Fe2CoNi (Pmm2), +2.4% shear strain between [001] and [010] by SevenNet-0 (machine-learned potential) -> strain energy per atom 0.428 meV per atom, shearing stress (τ) 0.503 GPa
chalcopyrite beryllium silicon nitride, +0.8% axial strain in the [001] direction by MACE-MPA-0 (machine-learned potential) -> strain energy per atom 0.515 meV per atom, σ_uniaxial (tensile > 0) 2.454 GPa
alpha-quartz SiO2 (P3221), -0.5% biaxial strain in the (0001) plane by DFT-PBE -> strain energy per atom 0.329 meV per atom, mean in-plane normal stress in the tension-positive convention -0.401 GPa
ordered Si0.5Ge0.25Sn0.25 (R3m, #160), uniaxial strain ∥ [1-100]: +2.4%, transverse dimensions constant by DFT-PBEsol -> strain energy per atom 5.239 meV per atom, σ_uniaxial (tensile > 0) 2.929 GPa
Al4P3As (Pm), +1.5% biaxial strain in the (100) plane by GFN1-xTB (tight binding) -> strain energy per atom 3.888 meV per atom, mean in-plane normal stress in the tension-positive convention 1.869 GPa
AlMg6Sn (P-6m2, #187), (11-20) plane strained biaxially by +2.25% by SevenNet-l3i5 (machine-learned potential) -> strain energy per atom 2.606 meV per atom, mean in-plane normal stress in the tension-positive convention 0.863 GPa
LiI (Fm-3m), -3% biaxial strain in the (001) plane by DFT-PBEsol -> strain energy per atom 8.229 meV per atom, mean in-plane normal stress in the tension-positive convention -1.785 GPa
GeN4Si2 (Imma, #74), (001) plane strained biaxially by -1.6% by GFN1-xTB (tight binding) -> strain energy per atom 6.858 meV per atom, mean in-plane normal stress in the tension-positive convention -7.485 GPa